First-principles data

α-quartz silica (space group P3₂21), phosphorus–vacancy defect pair (P_Si–V_O), total magnetic moment 0 μB for q = +1 and 1 μB for q = 0, metastable configuration at q = 0
functional: HISS + one-dimensional multiphonon theory with HSE06 coupling
remark: the carrier changes its orbital on the way; from an extrapolated curve; such values missed their lab check badly, and real capture can be far faster
direct nonradiative multiphonon electron capture cross section at T = 300 K, initial charge state +1: 3.7e-14 cm²

low-density a-InGaZnO₄ (ρ = 4.75 g/cm³), Ga atom (bonded to 4 O; 2.82 Å from the defect) at an O vacancy (charge +2; the missing O was bonded to 2 In and 1 Ga; nearest metals Ga at 2.0 Å, In at 2.4 Å, Zn at 2.8 Å, Ga at 2.8 Å and In at 2.8 Å)
functional: HSE06 on r2SCAN geometries
remark: such values missed their lab check; a learned potential made the glass; includes a lasting rearrangement of the glass
⁷¹Ga NMR quadrupolar coupling parameter C_Q: 8.7 MHz

O in place of one Ir atom in the top plane of the stepped Ir(211) surface, O relaxes off the site
functional: r2SCAN+rVV10 on rescaled rev-vdW-DF2 geometries
remark: the same calculation in rev-vdW-DF2 missed its lab check on pure metals
substitution energy of O for Ir (O referenced to gas-phase H₂O minus H₂, Ir to solid Ir): 0.56 eV
segregation energy ΔE_seg referenced to a like site 4.6 Å beneath the surface (negative values favour this site): -3.63 eV

SiCl₂(NCO) + Cl⁻ channel of DEA to gaseous SiCl₃(NCO)
functional: B2GP-PLYP-D3(BJ)//ωB97X-D3(BJ)
remark: not checked against measurements
thermodynamic energy threshold E_thr at 0 K: 1.17 eV

Hf replacing one Si atom at a depth of 3.1 Å in Ni-terminated δ-Ni₂Si(100), shortest axis b, longest axis c
functional: rev-vdW-DF2
remark: metastable, as a structure with a displaced host atom lies lower
Hf height above the topmost atoms of the clean surface: -2.89 angstrom
off-centre displacement of the hafnium atom: 0.18 angstrom
nearest-neighbor Hf–Ni distance: 2.42 angstrom
net Bader charge of Hf: 1.35 e
largest shift in a host atom's position: 0.34 angstrom

clean Si-Co-Si trilayer-terminated CoSi₂(111), F atom (bonded to C; one of 3 alike) of intact adsorbed CF3, adsorbed at an areal density of 0.91/nm²
functional: r2SCAN+rVV10
remark: at best metastable, as a reacted form is lower
interatomic distance between bonded F and C atoms: 1.35 angstrom
height relative to the topmost heavy atom of the surface before adsorption: 2.4 angstrom

wurtzite aluminum nitride (space group P6₃mc), tungsten interstitial defect
functional: DFT-r2SCAN
QTAIM charge of the W atom with the defect in the +1 charge state: 0.23 e
QTAIM charge of the W atom with the defect in the 0 charge state: -0.42 e

NiSi (nickel monosilicide) (space group Pnma), S bound to the Si vacancy, S coordinated by 6 Ni and 2 Si, vacancy formation energy included, S referenced to S₂ gas and removed Si to elemental Si
functional: PBEsol on rescaled r2SCAN geometries
remark: not checked against measurements
E_sol (no ZPE): 0.31 eV
heat of solution with the ZPE correction calculated in r2SCAN: 0.34 eV

diamond cubic silicon, substitutional thallium impurity, charge 0, spin 1/2, about C3v symmetry, nucleus: Si with 4 Si at 2.35 to 2.36 Å, 5.82 Å from the atom with the most spin, mean of 3 alike
functional: DFT-HSE06
remark: probably depends on the cell's size; the isotropic part lacks core polarization
²⁹Si principal hyperfine coupling constant (smallest in magnitude): -0.90 MHz
intermediate-magnitude principal value of the ²⁹Si hyperfine tensor: -1.15 MHz
largest-magnitude principal component of A(²⁹Si): -6.30 MHz

InAs (F-43m) with Zn on 1.56% of the In sites (2.8×10²⁰ cm⁻³), periodic array of neutral dopants, at the undoped r2SCAN+rVV10 lattice, no spin-orbit coupling
functional: DFT-r2SCAN
remark: the same calculation in HSE06 missed its lab check
Burstein–Moss shift of the undoped host at the same hole concentration in the rigid-band approximation: 0.247 eV
plasma effective mass of holes (undoped host, rigid bands, same carrier density): 0.468 m0
unscreened plasma energy Ep for an equal density of holes in the frozen band structure of the undoped crystal: 0.904 eV

aqueous conversion of [Sc(HO2)2(H2O)4]⁺ (distorted dodecahedral, singlet, ligand bound by 2 O and 2 OH, protonated at coordinated O ×2) to [Sc(HO2)2(H2O)3]⁺ (pentagonal bipyramidal, singlet, ligand bound by 2 O and 2 OH, protonated at coordinated O ×2), balanced by liquid water; ligand, in any protonation state: peroxide
functional: r2SCAN-D4/SMD//B3LYP-D4 with no outer waters
remark: not checked against measurements
standard Gibbs free energy change at 25 °C: 8.4 kJ mol⁻¹

gas-phase dissociative electron attachment e⁻ + AlH2(iBu) → AlH2⁻ + iBu
functional: ωB97M-V//ωB97X-D3(BJ)
remark: not checked against measurements
thermodynamic energy threshold E_thr at 0 K: 2.29 eV

amorphous indium zinc oxide with an atomic In:Zn ratio of 1:5, O atom (bonded to 4 Zn; 3.68 Å from the defect) at an O vacancy (charge 0; the missing O was bonded to 1 In and 4 Zn; nearest metals Zn at 1.7 Å, Zn at 1.7 Å, In at 2.3 Å, Zn at 2.3 Å and Zn at 2.4 Å)
functional: HSE06 on r2SCAN geometries
remark: such values missed their lab check; a learned potential made the glass; it may ionize in a larger cell
C_Q (e²qQ/h) of ¹⁷O: 3.57 MHz

freestanding (0001)-oriented film of wurtzite GaN (P63mc, 10 cation layers thick), 2×2 lateral cell of 35 Å², positive face decorated with OH⁻ and negative face with H⁺, 3 per face per cell
functional: r2SCAN+rVV10
remark: not checked against measurements
cation layer 1–2 spacing (numbering from the +P face): 2.590 angstrom
cation layer 2–3 spacing (numbering from the +P face): 2.593 angstrom
cation layer 3–4 spacing (numbering from the +P face): 2.592 angstrom
cation layer 4–5 spacing (numbering from the +P face): 2.592 angstrom
cation layer 5–6 spacing (numbering from the +P face): 2.593 angstrom
cation layer 6–7 spacing (numbering from the +P face): 2.593 angstrom

perovskite modification of CaHfO₃, (110) film, -2% biaxial epitaxial strain, Pnma, apc ≤ bpc
functional: DFT-PBEsol
remark: the same calculation in r2SCAN+rVV10 missed its lab check; r2SCAN+rVV10 missed a lab check of how strain shifts anatase's soft mode
frequency of the a-polarised soft phonon: 168 cm^-1
soft-mode frequency (E ∥ b): 168 cm^-1
ω_soft (E ∥ c): 88 cm^-1
soft-mode share of the a-axis lattice permittivity: 0.10
soft-mode dielectric strength normalised to the sum over all polar phonons (E ∥ b): 0.10
soft-mode dielectric strength normalised to the sum over all polar phonons (E ∥ c): 0.13

bare TiN(100), intact adsorbed PhSH, coverage 0.86 per nm²
functional: r2SCAN on r2SCAN+rVV10 geometries
WF after adsorption: 2.47 eV

2H-tungsten diselenide (space group P6₃/mmc), hydrogen–hydrogen defect pair (Hᵢ–Hᵢ), 2H polytype, at the measured lattice, charge 0, atom: W with 6 Se at 2.50 to 2.53 Å, 4.9 Å from the defect
functional: HSE06 ΔSCF on r2SCAN geometries
remark: such values missed their lab check, which had only other elements
ΔBE(W 4f) vs. defect-free bulk: -0.03 eV

gaseous aluminium monochloride (AlCl), Al atom (bonded to Cl), free molecule
functional: RPBE ΔSCF on r2SCAN+rVV10 geometries
remark: its lab check passed, but lacked some of these elements; its calibration, in a metal, may not carry over
binding energy Eb of the aluminum 2p3/2 level with respect to the vacuum level on a scale anchored to one measured peak: 81.82 eV

a Ga dangling bond (backed by two Sb and one O) near the interface of Al2O3 on Ga-terminated GaSb(001), 0.2 Å into the GaSb from interface 1, the upper cation-terminated (001) face of GaSb against Al2O3, total charge 0, reaction: Ga• + H2 → Ga-H + H
functional: LC-ωPBE
remark: one path at one site in one model; the released atom ends up bonded, not free; the products have a lower arrangement; not checked against measurements
final-state energy relative to the isolated neutral dangling bond and gas-phase H₂: 0.31 eV

4H-SiC (space group P63mc), P on Si's site next to a vacancy of Si, 4H polytype, charge 0, spin 3/2, on the hexagonal site of Si and the quasi-cubic site of Si, about Cs symmetry, nucleus: C with 3 Si at 1.84 Å, 3.38 Å from the atom with the most spin, mean of 2 alike
functional: PBEsol on HSE06 geometries
¹³C isotropic hyperfine parameter a_iso: 34.5 MHz
anisotropic ¹³C HFC A_aniso (A∥ = A_iso + 2A_aniso): 16.5 MHz
Voronoi atomic spin population ρ: 0.579 electrons

amorphous In-Ga-Zn oxide (In:Ga:Zn = 4:1:1), O atom (bonded to 2 In, 1 Ga and 1 Zn; 2.78 Å from the defect) at an O vacancy holding one H (charge -1; as H on metal; the missing O was bonded to 2 In and 2 Ga; nearest metals Ga at 1.8 Å, Ga at 2.2 Å, In at 2.3 Å, In at 2.3 Å and Ga at 3.4 Å)
functional: HSE06 on r2SCAN geometries
remark: such values missed their lab check; a learned potential made the glass; the structure isn't a minimum in HSE06; it may ionize in a larger cell; metals trap two of the electrons, and in HSE06 such forms are almost never as stable as charge +1
C_Q (e²qQ/h) of ¹⁷O: -1.82 MHz

AlH2(N(CH3)2) adsorbed on Al/Ir-terminated IrAl(110)
functional: RPBE//rev-vdW-DF2
remark: the same calculation in rev-vdW-DF2 missed its lab check on binding energies; a bond is so stretched that an adsorbate may be little more than its pieces
harmonic Gibbs free energy of adsorption at 10 Pa and 200 °C: -1.77 eV
harmonic Gibbs free energy of adsorption at 10 Pa and 300 °C: -1.51 eV
harmonic Gibbs free energy of adsorption at 10 Pa and 400 °C: -1.27 eV

CuAl (space group C2/m), cobalt substituting for aluminum, Al site, Wyckoff position 4i, nearest neighbor Cu at 2.43 Å, β = 125°
functional: r2SCAN + defect scattering theory
remark: not checked against measurements; the functionals differ widely
Δρ0,avg/c in the dilute limit: 6.43 μΩ cm per at.%
a-axis residual resistivity per atomic percent in the dilute limit: 7.94 μΩ cm per at.%
dρ_0,b/dc (c → 0): 5.08 μΩ cm per at.%
Δρ0,c per at.% in the dilute limit: 5.69 μΩ cm per at.%

TaCl₅ on Al-terminated Al₃Ta(110)
functional: detailed balance with unit sticking on RPBE//rev-vdW-DF2
remark: the same calculation in rev-vdW-DF2 missed its lab check on binding energies
log10 of the desorption rate constant in s⁻¹ at 200 °C: 8.4
log10 of the desorption rate constant in s⁻¹ at 300 °C: 9.9
log10 of the desorption rate constant in s⁻¹ at 400 °C: 10.9

Al on the Si site at the (131) twin boundary in C54 TiSi₂, in place of one silicon atom 1.5 Å off the boundary plane, one impurity atom per 0.73 nm², indexed with a < b < c
functional: DFT-r2SCAN
remark: not checked against measurements
segregation energy E_seg (zero: solute substituting in bulk TiSi₂, negative: bound): -0.15 eV

aminated (001) surface of monoclinic HfO₂, with 3.8 bridging NH₂ and 3.8 bridging OH per nm², etch step *Hf + *NH2 + HI(g) → *Hf-I + NH3(g) (HI turning NH2 into NH3), 1.06 nm² supercell
functional: RPBE//r2SCAN+rVV10
remark: not checked against measurements; a better way to the gas may need less; no saddle was found; the surface is metastable, as it has a lower form
effective barrier including desorption, defined as the largest rise from any state to a later state: 0.24 eV

wurtzite GaN with 41.7% Sc on the cation sublattice, the Sc atoms filling neighboring basal planes in turn, mechanically free, Ga₂₈Sc₂₀N₄₈ cell, lowest of the unconstrained pathways found for reversing the polarization of 48 formula units
functional: r2SCAN+rVV10
remark: not checked against measurements
activation barrier for ferroelectric switching: 72.8 meV per formula unit

bixbyite indium oxide (space group Ia3̄), tin–oxygen defect pair (Sn_In–Oᵢ), charge -1, on the In site with 6 O at 2.13 to 2.23 Å, atom: Sn with 7 O at 2.06 to 2.30 Å, part of the defect
functional: PBEsol ΔSCF on r2SCAN geometries
remark: such values missed their lab check, which had only other elements
Sn 3d BE shift referenced to the tin-on-indium defect with charge +1: -0.87 eV

unsupported (001) nanosheet comprising 6 cationic layers of orthorhombic Pca21-ZrO₂, polar axis [001], 1 HCl added to each side of the 27 Å² surface cell, positive and negative refer to the as-cut polarization
functional: r2SCAN+rVV10
remark: not checked against measurements; the film left that phase as it relaxed, and what it became depends on the search
cation Bader charge averaged over cation layer 1 (layer 1 at the positive polar face): 2.62 e
cation Bader charge averaged over cation layer 2 (layer 1 at the positive polar face): 2.67 e
cation Bader charge averaged over cation layer 3 (layer 1 at the positive polar face): 2.68 e
cation Bader charge averaged over cation layer 4 (layer 1 at the positive polar face): 2.68 e
cation Bader charge averaged over cation layer 5 (layer 1 at the positive polar face): 2.67 e
cation Bader charge averaged over cation layer 6 (layer 1 at the positive polar face): 2.62 e

uncovered Pd(111) surface, etch step Cl2(g) → 2 Cl (each on 3 Pd) (Cl2 breaking its Cl-Cl bond), 1.05 nm² supercell
functional: RPBE//r2SCAN+rVV10
remark: not checked against measurements; its electronic state is in doubt
ΔE_rxn (separated reactants → product): -2.40 eV

a 6-atom Ta cluster on hydroxylated α-Al2O3(0001), with 15.3 bridging OH per nm², unreacted with the surface
functional: DFT-PBEsol
remark: the same calculation in r2SCAN+rVV10 missed its lab check; may include a change of the surface itself; rests on an intact structure that is metastable against reacting with the surface; the flat form isn't level
energy of the heaped or upright form less the flat-lying form: -3.73 eV

interstitial H near the interface in model 2 of a-SiO₂ on a-InGaZnO₄, depth of 0.4 Å in amorphous SiO₂ from interface 2, 1 O neighbor(s) in charge state +1, 1 Zn neighbor(s) in charge state -1, EF = E_VBM of a-InGaZnO₄, referenced to molecular H₂
functional: DFT-r2SCAN
remark: one site in one model; the H stays a proton, with its electrons on the stack's own atoms; not checked against measurements
defect formation energy in charge state 0: 1.15 eV